bilayer of H-MoSTe (Te-Mo-S from the bottom) on WSe2 in AbA AcA stacking, stacking listed bottom to top, anions in uppercase, layers strained to a common in-plane lattice constant
functional: HSE06-D3(BJ) on r2SCAN+rVV10 geometries
remark: not checked against measurements
electrostatic potential step (vacuum above minus below): -1561.3 mV

(0001) surface of β-Si3N4 with 6.0 OH and 6.0 NH groups per square nanometre, reaction Ru(chd)(CO)3 → Ru(chd)(CO)2* + CO (Ru(chd)(CO)3 = tricarbonyl(1,3-cyclohexadiene)ruthenium), slab cell with a surface area of 1.50 nm²
functional: r2SCAN+rVV10
remark: the slab has a lower form
length of the new Ru-O bond in the product: 2.35 Å

amorphous In-Ga-Zn oxide (In:Ga:Zn = 1:1:4), O atom (bonded to 1 In, 1 Ga and 1 Zn; 1.59 Å from the defect) at interstitial H (charge +1; as a hydroxyl; nearest metals Zn at 2.5 Å, In at 2.6 Å, Ga at 2.7 Å, In at 2.8 Å and Zn at 2.9 Å)
functional: HSE06 on r2SCAN geometries
remark: such values missed their lab check; a learned potential made the glass
quadrupole coupling C_Q of ¹⁷O: -3.59 MHz

hafnium silicate (space group No. 141), lanthanum at the silicon position (LaSi)
functional: HSE
distance from the La atom to its nearest neighbour, O (charge 0): 2.10 Å
displacement of the La atom from the lattice site (charge 0): 0.68 Å
distance from the La atom to its nearest neighbour, O (charge -1): 2.14 Å
displacement of the La atom from the lattice site (charge -1): 0.66 Å

titanium nitride (space group No. 225), isolated [110] wire in vacuum, 0.57 nm in diameter,, 8 atoms/cell, cell formula Ti4N4, 300 K, I ∥ wire axis
functional: PBEsol on rescaled r2SCAN geometries
remark: not checked against measurements; gapped, so only thermal carriers conduct and the value is very unsure
ballistic conductance: 0.362 G₀
ballistic conductance per cross-sectional area: 0.112 ×10¹⁵ S/m²
ratio to the bulk's ballistic conductance per area: 0.0885
ratio to the bulk's conductivity (at the same constant relaxation time): 0.0228

wurtzite-type GaN with lutetium substituted on 8.33% of the cation sites, (0001) film, -3% epitaxial strain, one Ga44Lu4N48 SQS supercell
functional: GGA-PBEsol
remark: not checked against measurements
electromechanical coupling kt²: 0.5 %

reaction Mo(N(CH3)2)4(g) → Mo(s) + 4 HCN(g) + 4 H2(g) + 4 CH3(g)
functional: optB88-vdW//rev-vdW-DF2
remark: this method missed its lab check, putting depositions too far uphill
electronic reaction energy: 13.20 eV
reaction free energy with each gas at 1 bar (200 °C): 3.74 eV
reaction free energy with each gas at 1 bar (300 °C): 2.12 eV
reaction free energy with each gas at 1 bar (400 °C): 0.49 eV

amorphous SiO2 with 4.1 OH per nm², etch step (*O)2SiF2 + HF(g) + H2O(g) → (*O)SiF3 + *OH + H2O(g) (HF breaking the Si-O back bond, with H2O as the proton's relay; once the site has reacted with 1 HF), at a site where one Si atom starts bonded to F at 1.57, F at 1.57, O at 1.61, O at 1.61 Å, 1.45 nm² cell
functional: rev-vdW-DF2//r2SCAN+rVV10
remark: not checked against measurements; one patch of a glass that a learned potential made; one site of one small amorphous model; the surface is metastable, as it has a lower form
co-adsorption energy of both molecules before reaction (negative if bound): -1.29 eV
reaction energy (from the separated reactants to the separated products): -0.62 eV
reaction energy (from the separated reactants to the adsorbed products, before desorption): -1.29 eV
desorption energy of the gaseous product: 0.67 eV

zinc-blende Si0.5Ge0.5 (space group No. 216), silicon-site vacancy (VSi), an ordered alloy, charge -2, spin 1, about C3v symmetry, nucleus: Ge with 4 Si at 2.40 to 2.41 Å, 4.1 Å from the atom with the most spin, mean of 3 alike
functional: DD-PBE0 on HSE06 geometries
remark: the ground state is unsure
net spin on the atom (in its Voronoi cell): 0.024 electrons

layered hexagonal phase of GaN with a gadolinium cation fraction of 8.33%, constrained to stay flat, on a wurtzite-phase (0001) template at -2% epitaxial strain, single quasirandom Ga44Gd4N48 supercell
functional: r2SCAN+rVV10
remark: not checked against measurements
lattice constant a: 3.170 Å
lattice constant c: 5.650 Å

ferroelectric lithium niobate, interstitial tungsten atom (W_i), Δμi = 0 for all elements, relative to the elemental phases
functional: HSE
remark: a lower state may be missing; the guest may have taken a host atom's site; a hybrid suits this metal reservoir poorly; not checked against measurements
formation energy with Fermi level at valence band top (charge +5): -15.65 eV
formation energy with Fermi level at valence band top (charge +3): -8.20 eV
formation energy with Fermi level at valence band top (charge +2): -4.25 eV

gas-phase association complex of HF and cyclo-(OSiH2OSiH2) preceding formation of HOSiH2OSiH2F, singlet; second reactant: a molecular model of a siloxane ring of two Si; surface modeled: silica
functional: r2SCAN-D4//ωB97X-D3(BJ)
remark: not checked against measurements
enthalpy at 298 K relative to the separated reactants: -30.8 kJ/mol

aluminum nitride (space group No. 186), (10-10) cleavage with Li occupying interstitial sites on the fracture plane, wurtzite-type, Li sheet concentration 1.62 nm⁻², i.e. 1 per 4 (1×1) cells of the plane, no net charge, original interplanar gap of 1.79 Å at the cut, each half ending in Al and N, Li at the surface following cleavage and relaxation
functional: r²SCAN
Bader charge of Li: 0.88 e
shortest Li-N distance: 2.091 Å
height of Li above the outermost host atom: 1.46 Å
magnetic moment of Li: 0.01 μB

wurtzite zinc oxide (space group No. 186), tin at the zinc position (SnZn), charge +2, atom: O with 1 Sn at 1.97 Å and 3 Zn at 2.07 to 2.09 Å, 2.0 Å from the defect
functional: PBEsol ΔSCF on r2SCAN geometries
remark: such values missed their lab check
core-level O 1s binding-energy shift (relative to the perfect crystal): 1.63 eV

gas-phase reaction Al(dmap)(CH3)2 → Al(CH3N(CH3)CHCH(CH3)O)(CH3) + CH4, dmap: 1-dimethylamino-2-propoxide
functional: PBE0-D3(BJ)
remark: the same calculation in ωB97M-V missed its lab check on main-group barriers
activation enthalpy at 298 K (one step): 249.3 kJ/mol
activation entropy at 298 K and 1 bar (one step): -5 J/(mol K)

bare Ru(0001), Mo(C6H6)2 adsorbed, 1.01 nm² cell
functional: r2SCAN+rVV10
remark: crowded by its periodic images; the adsorbed molecule has a nearly broken bond
change in the cell's dipole moment on adsorption (positive if its positive end points outward): 0.96 e Å
change in work function on adsorption: -1.75 eV
zero-point correction to the adsorption energy: -0.11 eV
harmonic entropy of adsorption (250 °C, 1 bar): -180 J/(mol K)